Computed values

With PBE0-D3(BJ)//ωB97X-D3(BJ), we obtain for the gas-phase dissociative ionization e⁻ + iPr-amd → (CH3)2CHNCNCH(CH3)2⁺ + CH3 + 2 e⁻ (parent molecule: the neutral radical of the N,N'-diisopropylacetamidinato ligand) (remark: not checked against measurements) a minimum energy thermochemically required for the reaction at 0 K of 9.28 eV. Calculations on the gas-phase ion-pair formation e⁻ + Cu(acac)(C2H4) → Cu(acac)⁻ + C2H4⁺ + e⁻ (acac: acetylacetonato) with B2GP-PLYP-D3(BJ)//ωB97X-D3(BJ) (remark: not checked against measurements) yield a minimum energy thermochemically required for the reaction at 0 K of 11.72 eV. With r2SCAN-D4//ωB97X-D3(BJ), we obtain for the gas-phase ion-pair formation e⁻ + MoCp(allyl) → Mo(allyl)⁺ + Cp⁻ + e⁻ (remark: not checked against measurements; a ground state's spin is unsure) a minimum energy thermochemically required for the reaction at 0 K of 8.34 eV. Calculations on H atom elimination from SiHFI2 upon gas-phase electron capture to leave the SiFI2⁻ anion with CCSD(T)//ωB97X-D3(BJ) (remark: not checked against measurements) yield a minimum energy thermochemically required for the reaction at 0 K of 0.64 eV. With CCSD(T)//ωB97X-D3(BJ), we obtain for Cl atom elimination from MnCl(CO)2 upon gas-phase electron capture to leave the Mn(CO)2⁻ anion (remark: not checked against measurements; a ground state's spin is unsure) a minimum energy thermochemically required for the reaction at 0 K of 3.65 eV. Calculations on the electron-induced dipolar dissociation of gaseous InF2Br into F⁻ and InFBr⁺ with ωB97M-V//ωB97X-D3(BJ) (remark: not checked against measurements) yield a minimum energy thermochemically required for the reaction at 0 K of 9.40 eV. Calculations on the CF3CHF + F⁻ channel of DEA to gaseous C2HF5 (parent molecule: pentafluoroethane) with CCSD(T)//ωB97X-D3(BJ) (remark: not checked against measurements) yield a minimum energy thermochemically required for the reaction at 0 K of 1.70 eV. With PBE0-D3(BJ)//ωB97X-D3(BJ), we obtain for the gas-phase reaction e + CF3CH2I → CF3CH2⁺ + I + 2e with rearrangement of the fragment ion (parent molecule: 1,1,1-trifluoro-2-iodoethane) a minimum energy thermochemically required for the reaction at 0 K of 11.23 eV. With B2GP-PLYP-D3(BJ)//ωB97X-D3(BJ), we obtain for the WF2 + F⁻ channel of DEA to gaseous WF3 (remark: not checked against measurements; a ground state's spin is unsure) a minimum energy thermochemically required for the reaction at 0 K of 1.86 eV. With ωB97M-V//ωB97X-D3(BJ), we obtain for the gas-phase dissociative electron attachment e⁻ + CuCl(SMe2) → Cu(SMe2)⁻ (as loosely held pieces) + Cl (remark: not checked against measurements; a ground state's spin is unsure) a minimum energy thermochemically required for the reaction at 0 K of 4.15 eV. Calculations on the gas-phase dissociative electron attachment e⁻ + SbOBr3 → SbOBr2 + Br⁻ with r2SCAN-D4//ωB97X-D3(BJ) (remark: not checked against measurements) yield a minimum energy thermochemically required for the reaction at 0 K of -1.15 eV. With ωB97M-V//ωB97X-D3(BJ), we obtain for the reaction AlCl2(NC4H8)(g) + e⁻ → AlCl(NC4H8)⁺(g) + Cl(g) + 2e⁻ (ligand: pyrrolidino) (remark: not checked against measurements) a minimum energy thermochemically required for the reaction at 0 K of 12.04 eV.